DFT results

When 6H-SiC (at 12 GPa, started as P63mc (form 2)) is calculated with DFT-PBE (remark: doubtful: it includes the strain energy of another functional's geometry), the H − H(P63mc, form 1) is 0.030 meV atom⁻¹.